DFT results

Crystal  Space group  System  Method  Result
Cd2Hg2SeSTe2  Pmm2  2 + 2 superlattice  GGA-PBEsol  mean interatomic distance between selenium and its 4 nearest neighbouring atoms 2.675 angstrom
Cd2Hg2S2TeSe  Pm  1 + 1 superlattice  GGA-PBE  mean interatomic distance between selenium and its 4 nearest neighbouring atoms 2.707 angstrom; mean interatomic distance between tellurium and its 4 nearest neighbouring atoms 2.809 angstrom
CdMg3Se2S2  Pm  2 + 2 superlattice  r²SCAN  mean interatomic distance between selenium and its 4 nearest neighbouring atoms 2.572 angstrom; mean interatomic distance between sulfur and its 4 nearest neighbouring atoms 2.497 angstrom